| crystal | theory | remark | result |
|---|---|---|---|
| BiOF(001) covered by MgO(100) | r2SCAN+rVV10 | - | separation work 0.611 J/m²; shortest interatomic distance across the interface 2.11 Å; interface dipole potential step ΔV -0.0277 eV |
| AgAlSe₂(101) covered by Hf₃Si₂(110) | r2SCAN+rVV10 | this method failed a lab check: work of separation | separation work 2.48 J/m² |
| ZrOS(100) covered by Zn₃P₂(001), fit 2 | r2SCAN+rVV10 | - | separation work 1.01 J/m²; shortest interatomic distance across the interface 2.10 Å; interface dipole potential step ΔV 0.0655 eV |
| InGaP₂(112) [zincblende (110)] covered by Si(110), fit 2 | r2SCAN+rVV10 | - | separation work 2.48 J/m²; shortest interatomic distance across the interface 2.28 Å; interface dipole potential step ΔV 0.259 eV |